First-principles data

We ran DFT-LDA on CuY3O6 [P-1] and found that its E_form is -3.1 eV/atom. When RhCuLaGe2 [I-4m2] is calculated with r2SCAN meta-GGA, the E_form is -0.7 eV/atom. We ran DFT (PBEsol) on ordered Al0.5In0.5O [I4mm] (+1% uniaxial strain along [110]) and found that its mean atomic volume is 15 Å^3/atom. We ran TASK on Rb2AgIrCl6 [P-3m1] (remark: doubtful) and found that its CBM effective mass is 1.95 mₑ. When ordered W0.5Mo0.5 [Cmmm] is calculated with LDA (VWN), the calculated electronic band gap is 0.0 eV. When ZnCs2SiTe4 [I-42m] is calculated with r2SCAN meta-GGA, the CBM effective mass is 0.44 mₑ. We ran DFT (PBEsol) on Zn3LaAg2 [P6/mmm] and found that its DOS near E_F (about ±0.2 eV) is 0.499 states/eV per atom, its arithmetic mean of the Voigt and Reuss shear moduli is 41.21 GPa, its aggregate Young's modulus Y (VRH) is 107.2 GPa, its elastic tensor component C11 is 143.1 GPa, its elastic tensor component C12 is 62.01 GPa and its elastic tensor component C13 is 58.13 GPa. When NiSrSi [P4/nmm] (+1% biaxial strain in the (001) plane, other dimensions held) is calculated with r2SCAN meta-GGA, the frequency of the lowest Γ-point optical mode (negative values denote imaginary frequencies) is 80.61 cm-1. When MoS3 [Imma] is calculated with r2SCAN meta-GGA, the unit cell dimension a is 6.830 Å, the unit cell dimension b is 8.055 Å, the c-axis length is 5.608 Å, the mass per unit volume is 4.136 g/cm^3, the mean distance to the closest neighbouring atom is 2.237 Å and the average distance from Mo to its 6 nearest neighbors is 2.375 Å. We ran SevenNet-l3i5 (machine-learned potential) on Rh4Mg3CaN4 [I4/mmm] and found that its isotropic aggregate V_S is 2.855 km/s and its θ_D from the mean sound velocity is 401.7 K. We ran DFT (PBEsol) on rutile VO2 [P4_2/mnm] and found that its total magnetic moment per atom is 0.3 Bohr magnetons per atom. We ran SCAN on Na2TiCrS4 [P2/m] and found that its DOS near E_F (about ±0.2 eV) is 0.169 states/eV per atom, its degree of spin polarisation around E_F is 95.47 % and its largest on-site spin moment is 3.065 μB.